Compound & Symmetry & Case & Theory & Remark & Result \\
\hline
Ba$_{3}$In$_{2}$Pd$_{7}$ & - & slab model of the (100) surface, thickness t ≈ 14 Å (ordered-cell indices) & DFT (PBEsol) & doubtful: a label or description may not fit the structure that was computed & electron work function 3.41 eV \\
Ti2As & Pnma & (001) surface, 16.3 Å film & r²SCAN+SOC & doubtful: it includes the strain energy of another functional's geometry & E$_{surf}$ 1.85 J/m^2 \\
B$_{2}$LaO$_{6}$Sc & R$\bar{3}$, No. 148 & yttrium incorporated on the lanthanum sublattice ($\mathrm{Y_{La}}$), on 1 of 4 sublattice sites & DFT (PBEsol) & doubtful: it includes the strain energy of another functional's geometry & ΔE$_{sub}$ -0.17 eV \\
MgPtRh$_{2}$ & P4/mmm, No. 123 & cadmium incorporated on the magnesium sublattice ($\mathrm{Cd_{Mg}}$), on 1 of 8 sublattice sites & DFT-LDA & - & electronic DOS in a window of about ±0.4 eV centered on the Fermi energy 0.933 states/eV per atom \\
cesium hexafluoroplatinate(IV) & P$\bar{3}$m1, No. 164 & (11$\bar{2}$0) facet, 6.2 Å thick & r2SCAN meta-GGA & - & CBM depth below vacuum 3.17 eV \\
SeTa$_{2}$ & P4/nmm, No. 129 & lead incorporated on the tantalum sublattice ($\mathrm{Pb_{Ta}}$) (13-fold site), on 1 of 16 sublattice sites & r²SCAN+rVV10 & - & a-axis lattice constant 3.414 Å; c lattice constant 10.01 Å; doped-site bond distance d$_{avg}$, averaged over the 13 nearest neighbours 3.070 Å; atomic volume change ΔΩ/Ω$_{0}$ 3.075 % \\
Nb$_{2}$Ru$_{3}$Ti(10$\bar{1}$0) surface & P$\bar{3}$m1, No. 164 & 11.4 Å thick & vdW-DF3-opt2 & doubtful: it includes the strain energy of another functional's geometry & E$_{surf}$ 2.55 J/m^2 \\
MgSbZr & - & slab model of the (001) surface, around 7 Å in thickness, indices relative to the ordered structure's axes, outermost Mg exchanged for Y & WC & - & electron work function 2.65 eV \\
IrNiO$_{4}$(001) surface & P2/c, No. 13 & 5.0 Å thick & DFT (PBEsol) & doubtful & electron work function 5.86 eV \\
Ca$_{3}$Ni$_{8}$Pt & R$\bar{3}$m, No. 166 & barium incorporated on the calcium sublattice ($\mathrm{Ba_{Ca}}$) (20-fold site), on 1 of 9 sublattice sites & r2SCAN meta-GGA & - & ΔE$_{sub}$ 1.33 eV \\
BiMgO$_{3}$(11$\bar{2}$0) surface & R$\bar{3}$, No. 148 & 11.1 Å thick & DFT-LDA & - & calculated direct band gap 1.452 eV \\
chromium sulfide chloride & P3m1, No. 156 & two-dimensional crystal, 2-layer slab & rVV10 & - & cleaving energy 0.37 J/m^2 \\
PtSe$_{2}$TaTe$_{2}$ & P$\bar{3}$m1, No. 164 & bismuth incorporated on the selenium sublattice ($\mathrm{Bi_{Se}}$), on 1 of 8 sublattice sites & HSE06 hybrid DFT & doubtful: it includes the strain energy of another functional's geometry & ΔE$_{sub}$ 0.64 eV \\
Mo5RuAgAl & Pmm2, #25 & - & DFT-LDA & doubtful: the average over energy may be far from the value at the Fermi level itself, and can even change the other way & electronic DOS in a window of about ±0.4 eV centered on the Fermi energy 0.631 states/eV per atom \\
spinel CdAl2O4 & Fd-3m & - & DFT (PBEsol) & - & speed of sound (longitudinal, polycrystalline) 7.357 km/s; aggregate shear-wave velocity V$_{S}$ 3.664 km/s; elastic Debye temperature θ$_{D}$ 558.0 K \\
MgB4 & Pnma & Cu substituting for B (6-fold site), 1 in 32 & SevenNet-l3i5 (machine-learned potential) & - & ΔE$_{sub}$ 2.03 eV \\
SrZnBiSb & I4/mmm & (100) surface, 6.7 Å film & SG4 & doubtful: it includes the strain energy of another functional's geometry & E$_{surf}$ 0.68 J/m^2 \\
F$_{6}$RaSn(11$\bar{2}$0) surface & R$\bar{3}$, No. 148 & 11.3 Å thick & DFT (PBEsol) & - & CBM depth below vacuum 4.02 eV \\
PtS$_{6}$SnTi & Cm, No. 8 & two-dimensional crystal, layer count 1 & DFT-LDA & - & calculated direct band gap 0.826 eV \\
ordered SrYAuSe$_{1.5}$S$_{1.5}$ & Pm, No. 6 & - & PET-OMAD-S (machine-learned potential) & - & elastic Debye temperature θ$_{D}$ 236.2 K \\
Ca2MgAu & P4/mmm & - & PET-OMAD-S (machine-learned potential) & - & lowest optical-branch frequency at the BZ center (negative for an imaginary mode) 86.17 cm⁻¹ \\
As$_{2}$LaNiRu(100) surface & P4/nmm, No. 129 & 8.5 Å thick & r2SCAN meta-GGA & - & E$_{surf}$ 1.27 J/m^2 \\
In4P3Sb & R3m & neutral P vacancy (site 3 of 3), 32-atom cell, from the pure elements & HSE06 hybrid DFT & doubtful: it includes the strain energy of another functional's geometry & formation energy 2.42 eV \\
Ba3Sr2Pd & Immm & (100) surface, 8.7 Å film & r²SCAN+SOC & - & electron work function 2.44 eV \\